Calculated properties

We ran GGA-PBEsol on trigonal B2AsSb in P3m1 and found that its elastic Debye temperature θD is 551.3 K.

When orthorhombic Mg3PtSe2Te2 in Pmmm is calculated with GGA-PBEsol, the elastic Debye temperature θD is 264.6 K.

We ran r²SCAN+rVV10 on tetragonal Al3PAs2 in I-4m2 and found that its elastic Debye temperature θD is 445.0 K.

We ran PBEsol+D3(BJ) on orthorhombic In3PAs2 in Imm2 and found that its elastic Debye temperature θD is 254.0 K.

When Ni (initially FCC) is calculated with r²SCAN, the elastic Debye temperature θD is 515.3 K. When it is measured, the Debye temperature is 450 K (fcc).

We ran GGA-PBEsol on rhombohedral Li7VO6 in R3 and found that its elastic Debye temperature θD is 708.5 K.

When hexagonal InGa2P3 in P63mc is calculated with GGA-PBE, the elastic Debye temperature θD is 365.7 K.

When D022 HfAl3 in I4/mmm is calculated with r²SCAN, the elastic Debye temperature θD is 490.4 K.

When cubic CoPtAl2 in Fm-3m (at the lattice parameters of CoNiAl2) is calculated with GGA-PBE, the elastic Debye temperature θD is 453.7 K.

When orthorhombic In2AlN3 in Immm is calculated with GGA-PBEsol, the elastic Debye temperature θD is 594.1 K.

When orthorhombic AgAs2 in Pnnm is calculated with LDA (remark: doubtful: it relaxed to a cell whose proportions differ from the given one's by over 8%), the elastic Debye temperature θD is 189.2 K.

We ran revTPSS on tetragonal ordered Ge0.25Si0.75 in P-4m2 and found that its elastic Debye temperature θD is 520.8 K.